First-principles data

transition-state theory on ωB97M-V//r2SCAN+rVV10 run on amorphous Al2O3 with 7.2 OH per 100 Å² of surface, reaction O-H* + Si2H6 → O-SiH3* + SiH4, 1.11 nm² cell, gas at 10 Pa (remark: r2SCAN+rVV10 missed its lab check on sticking probabilities; one patch of a glass that a learned potential made; other bonds change too; the slab has a lower form) finished: log10 of the reverse rate constant in s⁻¹ (250 °C) = -8.7, log10 of the reaction probability per collision (250 °C) = -7.8
transition-state theory on optB88-vdW//r2SCAN+rVV10 run on bare W(110), reaction MoCl5 → MoCl4* + Cl* at a full inhibitor layer of trimethylamine (bound by NMe3 → C3H8N* + ½ H2; 3.4 per nm²), less one molecule per cell,, 1.48 nm² cell, gas at 10 Pa (remark: not checked against measurements; an unconfirmed saddle; other bonds change too; with estimated vibrations) finished: log10 of the reverse rate constant in s⁻¹ (400 °C) = 3.6
transition-state theory on rev-vdW-DF2//r2SCAN+rVV10 run on bare C54-TiSi2(001) slab, reaction SiMe2(NMe2)2 → C6H17N2Si* + H* (by C-H scission; SiMe2(NMe2)2 = bis(dimethylamino)dimethylsilane), 1.57 nm² cell, gas at 10 Pa (remark: this method missed its lab check on sticking probabilities; other bonds change too; the slab has a lower form) finished: log10 of the reverse rate constant in s⁻¹ (250 °C) = 9.7
transition-state theory on rev-vdW-DF2//r2SCAN+rVV10 run on monoclinic ZrO2(-111), hydroxylated (4.5 bridging OH per nm²), reaction O-H* + Zr(NMe2)4 → O-Zr(NMe2)3* + HNMe2 (Zr(NMe2)4 = tetrakis(dimethylamido)zirconium), 1.33 nm² cell, gas at 10 Pa (remark: this method missed its lab check on sticking probabilities; a lower path may exist) finished: log10 of the reverse rate constant in s⁻¹ (250 °C) = 6.6, log10 of the reaction probability per collision (250 °C) = 0.0
transition-state theory on r2SCAN+rVV10 run on AlN(0001) with three NH2 and one NH3 per four surface Al atoms, reaction N-H* + MoCp2H2 → N-MoH2(C5H5)* + CpH (MoCp2H2 = bis(cyclopentadienyl)dihydridomolybdenum), 1.00 nm² cell, gas at 10 Pa (remark: this method missed its lab check on sticking probabilities; other bonds change too; the polar slab has an unscreened field) finished: log10 of the reverse rate constant in s⁻¹ (250 °C) = 6.5
transition-state theory on r2SCAN+rVV10 run on clean (100) surface of TiN, reaction [C5H7O2]* + Mo(C6H6)2 → [C5H7O2]Mo(C6H6)* + C6H6 at a full inhibitor layer of acetylacetone (enol) (bound by Hacac → C5H7O2* + ½ H2; 3.4 per nm²), 1.78 nm² cell, gas at 10 Pa (remark: not checked against measurements; a higher saddle may lie on the way; a spectator ligand has slipped on or left its metal; an unconfirmed saddle; with estimated vibrations) finished: log10 of the reverse rate constant in s⁻¹ (250 °C) = -11.7
transition-state theory on r2SCAN+rVV10 run on amorphous HfO2 with 6.7 OH per 100 Å² of surface, reaction HfCl4 → HfCl3* + Cl* at a full inhibitor layer of HCOOH (bound by HCOOH + OH* → CHO2* + H2O; 6.7 per nm²), less one molecule per cell,, 1.19 nm² cell, gas at 10 Pa (remark: not checked against measurements; from a constrained structure, not a true saddle; one patch of a glass that a learned potential made; other bonds change too; with estimated vibrations) finished: log10 of the reverse rate constant in s⁻¹ (250 °C) = 0.0
transition-state theory on r2SCAN+rVV10 run on clean Mo(110) surface, reaction [C4H9S]* + TaCl5 → Cl* + [C4H9S]TaCl4* at a full inhibitor layer of butanethiol (bound by BuSH → C4H9S* + ½ H2; 5.9 per nm²), less one molecule per cell,, 1.54 nm² cell, gas at 10 Pa (remark: not checked against measurements; from a constrained structure, not a true saddle; other bonds change too; the top may be a constrained point on the way into the layer; with estimated vibrations) finished: log10 of the reverse rate constant in s⁻¹ (400 °C) = -4.7